First-principles data

Crystal, System, Functional, Remark, Result
asymmetric Σ75 (3 -4 0)/(2 -11 10) coincidence site lattice boundary of 52.2° misorientation in CsCl-type NiAl with Al substituted for Ni, "lowest-energy configuration found, 3.25 antisites/nm²", GGA-PBEsol, not checked against measurements, average segregation energy per antisite atom relative to a substitutional site in bulk NiAl (negative if bound) -1.37 eV
Cl substituting for Ni at the coincidence interface of NiAl(110) with O-terminated α-quartz SiO2(0001), "one solute atom per 1.74 nm², matched at 15:8 surface cells, rotated by 30°, SiO2 strained by 2.9% and 0.8%", RPBE, "not checked against measurements; an idealized interface, with no sites tried inside the SiO2; the partner has distorted; the solute relaxes over 1 Å off that site", "solute binding energy at the most stable site relative to a substitutional site in bulk NiAl, negative if bound -4.72 eV"
"P in place of Al at the NiAl(110) / TaN(0001) (WC-type, Ta-terminated) coincidence interface", "on the most strongly compressed Al site, 1.51 nm²/solute, 13:20 matched surface cells, rotated 16.1°, TaN strained by 1.5%/-0.6%", r2SCAN meta-GGA, "not checked against measurements; an idealized interface, with no sites tried inside the TaN", E_seg vs. substitutional solute in bulk NiAl (E_seg < 0: segregation favored) -1.70 eV
P substituting for Al at the coincidence interface of NiAl(110) with bcc Ta(110), "1 solute per 0.70 nm², 2:3 surface unit cell match, twist angle 0°, Ta strain 0.1% and 0.1%", RPBE, "not checked against measurements; an idealized interface, with no sites tried inside the Ta", "solute binding energy at the most stable site relative to a substitutional site in bulk NiAl, negative if bound -0.66 eV"